{"formula": "anatase-phase TiO2 in which 1 Zn and 2 Ta replace Ti atoms in a cell of 8 formula units", "case": "lowest-energy arrangement identified, unstressed, Cm, a ≤ b in the ideal anatase setting", "xc": "r2SCAN+rVV10", "remark": "not checked against measurements; includes local shifts around the defects", "mean polar off-centring of titanium along the a axis [Å]": 0.000, "site-averaged Ti polar displacement δ_b [Å]": 0.015, "polar displacement parallel to c averaged over titanium sites [Å]": 0.023, "ionic polarization P_ion (nominal charges) [μC/cm2]": 2.1}
{"formula": "reaction Ru(C2H5)Cp(CO)2* → Ru(C2H5)Cp(CO)* + CO* on Ru(0001) precovered with 7.5 H per nm²", "case": "1.59 nm² surface supercell", "xc": "harmonic transition-state theory on rev-vdW-DF2", "remark": "this method missed its lab check on clean surfaces' barriers; may be too fast, as any rise to the separated fragments isn't counted", "log10 of the forward rate coefficient in s⁻¹ at 200 °C": 12.7, "log10 of the forward rate coefficient in s⁻¹ at 300 °C": 12.9, "log10 of the forward rate coefficient in s⁻¹ at 400 °C": 13.0, "log10 of the probability of reaction per impinging gas molecule at 300 °C, provided the layer does not block it": 0.0}
{"formula": "a free-standing (101) film of 8 cation layers cut from polar orthorhombic (Pca21) HfO2", "case": "polar axis c, with 1 × (O replaced by 2 Cl) on each face per 36 Å² cell, faces named by its polarization as cut", "xc": "r2SCAN+rVV10", "remark": "not checked against measurements; the film left that phase as it relaxed, and what it became depends on the search", "interlayer spacing between cation layers 1 and 2 (numbered from the positively polarized surface) [Å]": 1.510, "interlayer spacing between cation layers 2 and 3 (numbered from the positively polarized surface) [Å]": 2.078, "interlayer spacing between cation layers 3 and 4 (numbered from the positively polarized surface) [Å]": 1.569, "interlayer spacing between cation layers 4 and 5 (numbered from the positively polarized surface) [Å]": 2.050, "interlayer spacing between cation layers 5 and 6 (numbered from the positively polarized surface) [Å]": 1.569, "interlayer spacing between cation layers 6 and 7 (numbered from the positively polarized surface) [Å]": 2.077}
{"formula": "amorphous ternary oxide containing indium and gallium in a mole ratio of 2 to 1", "case": "O atom (bonded to 2 In and 1 Ga at 1.83 to 2.11 Å), defect-free quenched configuration #1", "xc": "r2SCAN with semicore states", "remark": "such values missed their lab check; a learned potential made the glass", "electric quadrupole coupling constant C_Q of the O-17 nucleus [MHz]": 5.38}